DFT results

gas-phase reaction SeH(iBu) → Se + isobutane | CCSD(T)//PBE0-D3(BJ) (remark: not checked against measurements) | enthalpy change of the reaction at 298 K: 151.9 kJ/mol
gas-phase reaction TaOCl3 → TaOCl2 + Cl | a collision-limit estimate on ωB97M(2)//PBE0-D3(BJ) (remark: not checked against measurements) | log10 k∞ (s⁻¹), upper bound, 200 °C: -34.5 | log10 k∞ (s⁻¹), upper bound, 300 °C: -25.5 | log10 k∞ (s⁻¹), upper bound, 400 °C: -19.2
[Co(C3H4N2)2(H2O)4]²⁺ dissolved in water, octahedral, quartet, ligand bound by 2 ring N, protonated at ring N ×2; ligand, in any protonation state: pyrazole | ωB97M-V/SMD//B3LYP-D4 with 12 explicit outer waters | intrinsic atomic orbital charge summed over the explicit outer waters: 0.48 e
GeSi3 (space group P-4m2), substitutional Li impurity at the Ge site (Li_{Ge}), an ordered alloy | DD-RSH-CAM (remark: unreliable, as a larger cell changes the relaxation energy greatly; this method missed its lab check on levels) | Franck–Condon shift for hole capture at charge -1: 0.20 eV | average phonon energy for hole capture in charge state -1: 30 meV
w-GaN:Sb with Sb at 16.7% of cation sites, stress-free, one quasi-random Ga40Sb8N48 cell | LDA (remark: not checked against measurements; the gap is narrow, which makes responses unsure) | kt2 (electromechanical coupling): 0.0 %
α-quartz SiO2, complex of a substitutional N impurity at the O site and a substitutional Zr impurity at the Si site (N_{O}–Zr_{Si}), charge +2, C1 symmetry | HSE06 at r2SCAN's lattice | d(N–O) at the defect: 1.311 Å
wurtzite BeO, complex of the H interstitial and the H interstitial (H_{i}–H_{i}), charge 0, atom: Be with 1 H at 1.61 Å and 4 O at 1.62 to 1.72 Å, 1.6 Å from the defect | r2SCAN | ground-state Bader charge of Be: 1.73 e | Δq_Bader(Be) relative to the pristine bulk: 0.01 e
4H-SiC (space group P63mc), substitutional Mo impurity at the Si site (Mo_{Si}), on the quasi-cubic site of Si, net spin 2 μB at charge 0 and 3 μB at charge -1 | DD-r2SCAN (remark: the spin is unsure; such barriers missed their lab check, and real ones can be far lower) | electron capture barrier Eb (classical, CCD, initial charge state q = 0): 0.00 eV | Marcus-theory energy barrier to electron capture, initial charge 0: 0.00 eV
gas-phase dissociation MoO2(OMe) → MoO(OMe) + O | r2SCAN-D4//ωB97X-D3(BJ) (remark: not checked against measurements) | bond cleavage energy at 0 K: 6.54 eV
Mo(110) with half a monolayer of O adsorbed at three-fold hollows in a (2×1) pattern, C atom (bonded to 2 C and S) of intact adsorbed PhSH, coverage 0.89 per nm² | RPBE ΔSCF on r2SCAN+rVV10 geometries (remark: not checked against measurements) | core-level C 1s binding-energy shift (relative to C bonded to 2 C and S in gaseous PhSH, after adding the adsorbate-free surface's work function): -1.08 eV
gas-phase dissociative electron attachment e⁻ + GeHMeCl → GeHCl + CH3⁻ | ωB97M-V//ωB97X-D3(BJ) (remark: not checked against measurements) | reaction threshold energy from thermochemistry at 0 K: 1.67 eV
V_O in a-In-Ga-O (In:Ga = 3:1) | HISS (remark: a learned potential made the glass; not checked against measurements; leaves out sites that trap nothing; some of its traps are shallow in r2SCAN, and may ionise in a larger cell) | spread (1σ) of the +2/0 defect transition level over sites: 0.36 eV | σ of ε(+2/0) over sites, after any downhill hop at each charge: 0.39 eV | σ of the (+2/0) transition level over sites, same site for both charge states: 0.31 eV
Σ21 (4-21)[11-2] symmetric tilt grain boundary in rock-salt HfN | PBEsol (remark: not checked against measurements) | interfacial work of separation: 3.02 J/m²
CaNiN (calcium nickel nitride) (space group P42/mmc), r2SCAN structure | r2SCAN + Boltzmann transport with a constant relaxation time (remark: this method missed its lab check on Hall coefficients for a constant mean free path; a component's sign depends on the scattering that is assumed; so anisotropic that a polycrystal's value can lie far from the mean; numerically unsure, as it hardly conducts in one direction) | weak-field ordinary Hall coefficient at 295 K with the magnetic field along the a axis: 3.57 ×10⁻¹⁰ m³/C | ordinary weak-field Hall coefficient at 295 K with the field along the c axis (negative for electron-like carriers): 0.132 ×10⁻¹⁰ m³/C | orientationally averaged weak-field ordinary Hall coefficient at 295 K: 2.42 ×10⁻¹⁰ m³/C
bare W(110), tetrakis(dimethylamido)hafnium adsorbed on a full inhibitor layer of bis(dimethylamino)dimethylsilane (bound by SiMe2(NMe2)2 → SiC4H12N* + C2H6N*; 1.3 per nm²), 1.48 nm² cell | transition-state theory on rev-vdW-DF2//r2SCAN+rVV10 (remark: not checked against measurements; with estimated vibrations) | log10[k_des,mol (s⁻¹)] at 150 °C: 12.8
w-AlN:B with B at 16.7% of cation sites, (0001) film at 0% biaxial strain, one quasi-random Al40B8N48 cell, single domain | r2SCAN (remark: not checked against measurements) | stiffness coefficient C11: 436 GPa | stiffness coefficient C12: 145 GPa | stiffness coefficient C13: 118 GPa | stiffness coefficient C33: 401 GPa | stiffness coefficient C44: 133 GPa
amorphous SiCN:H dielectric whose H atomic fraction is 39% (represented by Si36N22C28H54), one Cl2 molecule, at one cell's lowest site, centred 2.22 Å from the nearest atom of the undisturbed glass, closest contact Cl to H 2.43 Å | PBE0-D3(BJ) on r2SCAN+rVV10 geometries (remark: not checked against measurements; the glass is a bond-switching model; for the intact gas, which may also react with the glass) | incorporation energy E_inc (free-gas reference, negative means bound): 0.26 eV
amorphous multicomponent oxide with In, Ga and Zn cations in a mole ratio of 4:2:3, O atom (bonded to 2 In and 2 Zn at 1.96 to 2.22 Å), defect-free, quenched sample 2 | r2SCAN with semicore states (remark: such values missed their lab check; a learned potential made the glass) | ¹⁷O quadrupole coupling constant (C_Q): -1.46 MHz
gas-phase reaction MoOCl4 + SiF(OSiH3)3 → Mo(OSi(OSiH3)3)Cl4F, second reactant: a molecular model of a fluoride; surface modeled: silica | transition-state theory with Eckart tunneling on r2SCAN-D4//ωB97X-D3(BJ) (remark: not checked against measurements) | log10 of the high-pressure-limit rate constant (cm³ molecule⁻¹ s⁻¹) at 100 °C: -32.0 | log10 of the high-pressure-limit rate constant (cm³ molecule⁻¹ s⁻¹) at 200 °C: -28.7 | log10 of the high-pressure-limit rate constant (cm³ molecule⁻¹ s⁻¹) at 300 °C: -26.6 | log10 of the high-pressure-limit rate constant (cm³ molecule⁻¹ s⁻¹) at 400 °C: -25.0
SiI2 on Si-terminated NbSi2(10-12) | detailed balance with unit sticking on RPBE//rev-vdW-DF2 (remark: the same calculation in rev-vdW-DF2 missed its lab check on binding energies; the surface itself rearranges; some starts fell apart, so it may be short-lived) | log10 k_des (s⁻¹) at 200 °C: 2.6 | log10 k_des (s⁻¹) at 300 °C: 5.1 | log10 k_des (s⁻¹) at 400 °C: 6.8
a 5-layer stack of WSe2 in AbA BcB CbC BcB AbA stacking, sites lettered from the bottom, anions in capitals | r2SCAN+rVV10 (remark: not checked against measurements) | interlayer binding energy per interface: 22.21 meV/Å^2 | electrostatic potential offset between vacuum plateaus (top minus bottom): 0.0 mV | OOP 2D polarization (positive when pointing up): 0.000 pC/m
cubic Y2O3 (space group Ia-3), Y vacancy (V_{Y}), charge +1, spin 1, on the Y site with 6 O at a mean 2.28 Å, about C1 symmetry | HSE06 (remark: the state is in doubt) | total net spin on oxygen atoms: 2.02 electrons | total net spin on yttrium atoms: -0.02 electrons
adsorbed SiCH2CHCH2 on Ni/Si-terminated NiSi(111) | rev-vdW-DF2 (remark: this method missed its lab check; a pose that displaces a surface atom is lower) | ΔEf (vs. CH4(g), SiH4(g), H2(g)): 1.34 eV
clean (100) surface of silicon with p(2×2) ordering of buckled dimers, N atom (in C9H17HfN2; bonded to 2 C and Hf, and to Si of the surface) of the adsorbed product of the step HfCp(NMe2)3 → Hf(C5H5)(NMe2)2* + NMe2*, coverage 0.85 per nm² | HSE06 ΔSCF on r2SCAN+rVV10 geometries (remark: its lab check passed, but had no case like this; the product may have lower forms) | N 1s core-level binding energy (CLBE, from the surface's pre-adsorption vacuum level, aligned to one measured peak): 404.51 eV